formula; method; remark; reaction energy (each species adsorbed separately) [eV]
dissociation of adsorbed I2 into 2 I adatoms on the Si-terminated CoSi₂(111) surface; RPBE//rev-vdW-DF2; not checked against measurements; -1.39
CH₃C(CH)N + O → CH₃C(C)N + OH reaction with all species adsorbed on Mo(321); rev-vdW-DF2; not checked against measurements; 0.51
reaction CH3C* → CH3* + C* on Si-terminated TiSi(210) (axes b < c < a); optB88-vdW//rev-vdW-DF2; "not checked against measurements; the surface itself rearranges"; 0.86
C₂H₄ + O → CH₂CH + OH reaction with all species adsorbed on Rh(111); rev-vdW-DF2; not checked against measurements; 0.21
hydrogen transfer from N(CH₃)₂* to the Sc/Si-terminated ScSi(010) surface (c < a < b axis convention) to give CH₃NCH₂* and H*; rev-vdW-DF2; "not checked against measurements; the program warned about an electronic state"; 0.26
Langmuir–Hinshelwood step ZnF(a) + H(a) → Zn(a) + HF(a) on the (0001) face of Ru; rev-vdW-DF2; this method puts whole depositions too far uphill; 0.90
splitting of SiI₃CH₃* into CH₃* and SiI₃* on the tetragonal WSi₂(112) surface with silicon as the outermost layer; rev-vdW-DF2; not checked against measurements; -1.32
SiClI* ⟶ SiCl* + I* at the Si-terminated (011) facet of PtSi (lattice constants b < a < c); rev-vdW-DF2; not checked against measurements; -0.49